[r2SCAN on r2SCAN+rVV10 geometries] bare Ta(110), surface Ta atom (bonded to H and 10 Ta, and to 2 C of the adsorbate; 0.1 Å above the adsorbate-free surface's top heavy atom; one of 2 alike) beside reacted GaEt3 (split into C2H5Ga (on Ta), C2H5 (on Ta), C2H4 (on Ta) and H (on Ta)), coverage 0.81 per nm² (remark: other products may be lower): Bader charge of Ta (ground state) = 0.50 e, Bader charge of Ta (with the core hole, counting its charge) = -0.22 e, range of the initial-state Ta 4f7/2 shifts over the like atoms (highest less lowest) = 0.14 eV
[r2SCAN] a-InZnO (In:Zn = 1:3), O atom (bonded to 1 In and 3 Zn; 2.92 Å from the defect) at interstitial H (charge +1; as a hydroxyl; nearest metals Zn at 2.2 Å, Zn at 2.3 Å, Zn at 2.5 Å, Zn at 2.7 Å and Zn at 2.7 Å) (remark: such values missed their lab check; a learned potential made the glass): quadrupole coupling C_Q of ¹⁷O = -1.47 MHz, field-gradient asymmetry η = 0.40
[harmonic transition-state theory on optB88-vdW//rev-vdW-DF2] the reaction H2O* + O* → 2 OH* on Si/Ti-terminated Ti5Si3(0001) (remark: the same calculation in rev-vdW-DF2 missed its lab check on barriers; the program warned about an electronic state; the barrier may be too low, as DFT didn't follow the whole path): log10 of the backward rate constant in s⁻¹ (300 °C, per site at unit coverages) = 2.8
[r2SCAN] a-InZnO (In:Zn = 1:2), 17 O atoms (those within 4 Å of the defect) at an O vacancy with one H 2.6 Å away (charge -1; as H on metal; the missing O was bonded to 2 In and 1 Zn; the metals nearest to the vacant site are Zn at 1.7 Å, In at 1.7 Å, In at 1.9 Å, In at 3.2 Å and Zn at 3.7 Å) (remark: not checked against measurements; a learned potential made the glass; metals trap two of the electrons, and in HSE06 such forms are almost never as stable as charge +1; without the cell's charged background, about 0.2 eV higher per unit of positive charge): mean initial-state O 1s binding-energy shift (relative to the same atoms without the defect) = -0.04 eV